First-principles data

When an O atom (bonded to C, and to Hf of the surface) of intact adsorbed Mo(CO)6 on hydroxylated monoclinic HfO2(-111), with 2.3 terminal OH, 2.3 bridging OH and 2.3 H2O per nm² (coverage 0.76 per nm²) is calculated with PBEsol ΔSCF on r2SCAN+rVV10 geometries (remark: its lab check passed, but had no case like this), the O 1s core-level binding energy (CLBE, from the surface's pre-adsorption vacuum level, aligned to one measured peak) is 539.24 eV and the O 1s CLS relative to the substrate component is 4.35 eV.
When an O atom (bonded to C and Si; one of 3 alike) of intact adsorbed Si(OEt)4 on dried amorphous SiO2 substrate with exposed, strained silicon sites and 1.4 × 10¹⁴ free OH groups per cm² (adsorbate coverage of 0.69 per nm²) is calculated with r2SCAN ΔSCF on r2SCAN+rVV10 geometries (remark: its lab check passed, but had no case like this; one small patch, and a learned potential made the glass; the surface is metastable, as it has a lower form; at best metastable, as a reacted form is lower), the O 1s core-level binding energy (CLBE, from the surface's pre-adsorption vacuum level, aligned to one measured peak) is 538.71 eV, the O 1s CLS relative to the substrate component is 0.54 eV, the initial-state contribution to the substrate-referenced oxygen 1s binding-energy shift is 0.50 eV and the relaxation contribution to the O 1s chemical shift with respect to the substrate peak is 0.04 eV.